DFT results

## Ba3CaSbTe2Cl (space group Immm)
HISS+SOC results
remark: doubtful: it includes the strain energy of another functional's geometry
mixing enthalpy with respect to I4/mmm Ba4SbTe2Cl and I4/mmm Ca4SbTe2Cl: 38.10 meV/atom